First-principles data

bare W(110) surface, reaction HfCp(OMe)3 → C8H13HfO3* + H* (by C-H scission; HfCp(OMe)3 = (cyclopentadienyl)trimethoxohafnium) at a full inhibitor layer of butanethiol (bound by BuSH → C4H9* + S* + ½ H2; 2.7 per nm²), slab cell with a surface area of 1.48 nm² by optB88-vdW//r²SCAN+rVV10 (remark: not checked against measurements) => ΔE‡ relative to the separated reactants 0.13 eV, energy barrier with respect to the adsorbed state 1.19 eV, transition-state destabilization by the inhibitor (positive if raised), inhibited minus uninhibited surface at their respective best sites 2.56 eV, reaction energy from the separated reactants to the adsorbed products -1.03 eV
amorphous In2O3 network, reaction In-O + H2O → In-OH + H-O of one molecule with one In-O bond, one 2.07 Å bond screened for low saddle-point and product energies, nearest neighbours 5 O for the attacked In and 3 In for the leaving O, whose remaining bonds lie 90° and 143° from this one by r²SCAN on r²SCAN+rVV10 geometries (remark: barely checked against measurements; a learned potential made the glass; other bonds change too; probably about 0.2 eV too low, to judge by coupled cluster on molecules; the search is unsure in glasses with a metal; the attacked bond doesn't fully break; a higher saddle may lie on the way) => transition-state energy relative to the gas-phase molecule and pristine glass 0.51 eV